Simulation summary

- LaTiNi2Ge2 (P-3m1), +1% biaxial strain in the (0001) plane: DFT-PBEsol average DOS within approximately ±0.2 eV of the Fermi level 0.670 states/eV per atom, energy difference ΔE with respect to the unstrained lattice 2.565 meV per atom, mean in-plane stress σ∥ (positive = tensile) 2.707 GPa
- ordered Ba0.5Ca0.5Rh2In (P2/m), (001) biaxial strain, ε = +3.6%: DFT-r2SCAN mean atomic volume 25.4 A^3/atom
- NbPd (P4/nmm): MS-PBEl average DOS within approximately ±0.2 eV of the Fermi level 0.721 states/eV per atom, average vF 3.910 10⁵ m/s
- CFN (I4mm): r2SCAN+D3(BJ) (remark: doubtful) hole eff. mass (directional harmonic avg.) 4.006 m_0
- Lu2Pt2O7 (Fd-3m), -3.6% biaxial strain in the (111) plane, other dimensions held: mBJ CBM effective mass 1.28 m_0
- ordered Zr0.5Ti0.5PdSi (P-4m2): N12 (remark: without LO-TO splitting) highest phonon wavenumber at q = 0 (without LO–TO splitting) 335 cm⁻¹
- N-Nb2O5 (C2/m), +1% biaxial strain in the (001) plane: r2SCAN+SOC calculated Eg 2.19 eV [lab value: Nb2O5 (phase not stated): band gap 3.4 eV (n-type)]
- C12H8N2Te4 (P-1): r2SCAN+rVV10 mean atomic volume 12.8 A^3/atom
- NiWSe4 (P2/c): HISS mean atomic volume 18.6 A^3/atom
- ordered Hf2.5Ti1.5Cr3 (Pm): DFT-r2SCAN average of the 14 shortest interatomic distances from the Cr site 2.939 angstrom
- In4Al3N2As5 (R3m), constrained to the In4Ga3N2As5 lattice: DFT-HSE06 calculated Eg 0.00 eV
- WMn2Zn (P4/mmm): DFT-r2SCAN (remark: doubtful) polycrystalline shear modulus in the Voigt-Reuss-Hill approximation 72.48 GPa, Young's modulus (Voigt–Reuss–Hill average) 180.0 GPa, elastic stiffness coefficient c11 178.4 GPa, elastic stiffness coefficient c12 90.83 GPa, elastic stiffness coefficient c13 82.00 GPa, elastic stiffness coefficient c33 178.3 GPa
- TiAgAl3 (P3m1): PBEsol+DMFT highest long-lived on-site d-electron moment in the paramagnetic (PM) phase 0.267 μB, maximum instantaneous local moment of a d shell 1.712 μB, QP mass enhancement 1.171
- C8H4Cl2N2 (C2/c), 4 GPa: r2SCAN+D3(BJ) calculated lowest direct bandgap 2.500 eV
- Co2Pd2Cu (I4mm): PET-OMat-S (machine-learned potential) mean atomic volume 12.9 A^3/atom
- SrMg3PbN4 (P1), P1 order with 46% unlike pairs: PET-MAD-S 1.6+D3(BJ) (machine-learned potential) θD from the mean sound velocity 418.2 K